r2SCAN+rVV10 gives the point defect Re_Sb (next to 6 Se) in Sb2Se2Te in #160 (12.5% Re doping) a lattice constant a of 4.092 Å, a lattice constant c of 28.93 Å, a mean distance from the doped site to its 6 nearest neighbours of 2.573 Å and a change in volume per atom of -3.277 %.
DFT-PBEsol predicts that InAu2SbBi2 in #160 (remark: without LO-TO splitting) has a top optical phonon of 122 cm-1.
r2SCAN+SOC predicts that the point defect Cs_Rb in RbKCuAs in #11 (1 in every 8 substituted) (remark: doubtful: it includes the strain energy of another functional's geometry) has a substitution energy of 0.02 eV.
rVV10 predicts that CrGa2S4 in #164 has a lattice constant a of 3.722 Å, a lattice constant c of 12.15 Å, a density of 3.643 g/cm³, a mean distance to the nearest neighbour of 2.352 Å and a mean spacing of the layers of 12.15 Å. Experimentally, CrGa2S4 (spinel, Fd-3m) has a density of 4.31 g/cm³ (X-ray density).
DFT-HSE06 gives the point defect V_Ti[0] in ordered MgZr0.5Ti0.5N2 in #10 (48-atom cell, μi = μi(pure element)) (remark: doubtful: it includes the strain energy of another functional's geometry) a defect formation energy of 12.95 eV.
DFT-PBEsol predicts that a neutral O interstitial in InGa2AlO6 in R-3 (40-atom cell, from the pure elements) (remark: doubtful: the cells may differ in a second way, such as a distortion that only some of them made, so their differences needn't come from the stated change) has a defect formation energy of 1.74 eV.
DFT-r2SCAN predicts that a (010) slab of IrF4 in #43 (14.3 Å thick film) has a largest spin moment on one atom of 1.422 μB.
DFT-PBEsol gives the point defect V_Ca[0] in Ca2Zn3InGa4 in #115 (30-atom cell, μi = μi(pure element)) (remark: doubtful: it relaxed to a cell whose proportions differ from the given one's by over 8%) a defect formation energy of 2.97 eV.